Task: estimate the rVV10 result for a sheet of HfTiSe4 in C2/m (2 layers).
Answer: calculated band gap 0.00 eV